With HSE06, we obtain for the N-vacancy pair (NC–VC) in 3C-SiC (3C polytype, charge 0, spin 1/2, about Cs symmetry, nucleus: C with 4 Si at 1.87 to 1.90 Å, 1.87 Å from the atom with the most spin, mean of 2 alike) a ¹³C isotropic hyperfine parameter a$_{iso}$ of 27.3 MHz, a b(¹³C) (where A∥ = a + 2b) of 5.59 MHz, a spin-up minus spin-down electron count in the atom's Voronoi cell of 0.057 electrons, a local s-channel spin population (PAW-sphere projection) of 0.005 electrons and a p-projected spin magnetization within the atom's PAW sphere of 0.028 electrons.